formula & symmetry & case & functional & remark & shortest V–neighbor distance in the first coordination shell [Å] & maximum first-shell V–neighbour separation r_max [Å] \\
\hline
TaVNb₂O₁₀ & Cm & at 2.5 GPa & r2SCAN & doubtful: the cells may differ in a second way, such as a distortion that only some of them made, so their differences needn't come from the stated change & 1.684 & 2.009 \\